matteuccite (NaHSO₄·H₂O), (010) slab, terminated by HO over H, from the bulk band edges / HSE / electron affinity χ: 1.21 eV